First-principles data

Within r2SCAN, an O atom (bonded to 2 In and 1 Ga; to 2 In, 1 Ga and 1 Zn without the defect; 2.74 Å from the defect) at an O vacancy with one H 2.3 Å away (charge -1; as H on metal; the missing O was bonded to 2 In and 1 Ga; the metals nearest to the vacant site are Ga at 1.4 Å, In at 1.8 Å, In at 2.2 Å, Ga at 3.3 Å and Zn at 3.5 Å) in melt-quenched amorphous InGaZnO₄ (quench rate 3 K/ps) (remark: such values missed their lab check; a learned potential made the glass; metals trap two of the electrons, and in HSE06 such forms are almost never as stable as charge +1) is found to have a quadrupole coupling C_Q of ¹⁷O of 3.98 MHz and a field-gradient asymmetry η of 0.75.

the displacement of 2 H₂O from [Hf(OH)₂(H₂O)₆]²⁺(aq) by C₉H₇NO(aq) to form [Hf(C₉H₆NO)(OH)(H₂O)₅]²⁺(aq) (ligand, in any protonation state: 8-hydroxyquinolinate) was studied in ωB97M-V/SMD//B3LYP-D4 with no outer waters (remark: not checked against measurements, and ωB97M-V/SMD's mean absolute error on binding constants is 9.3 log units), where its log10 of the equilibrium constant at 25 °C equals 6.8 and its standard Gibbs energy of reaction at 25 °C equals -39.0 kJ/mol.